At the DFT (r2SCAN) level, monoclinic Na2AgAl3Se6 (C2/c) shows a rigidity modulus of 15 GPa and a modulus of elasticity of 39 GPa. According to DFT (r2SCAN), hexagonal zinc oxide (P63mc) has a lattice thermal conductivity along the most conductive direction at room temperature (BTE, r2SCAN) of 37.16 W/(m K) and a phonon thermal conductivity divided by linear expansion coefficient at room temperature from r2SCAN of 9.65 MW/m. At the DFT (r2SCAN) level, orthorhombic Ta3WNi4B4 (Pmn21) shows a formation energy per atom of -0.60 eV atom⁻¹. At the r²SCAN+U level, Cu2V2O7 (P21/c) shows a calculated lowest direct bandgap of 1.98 eV.